Simulation summary

At the RPBE level, the (0 1 0) Cu2CdSiTeS3 surface (Cm, no. 8) shows a ΔE_H (RPBE) of 0.70 eV.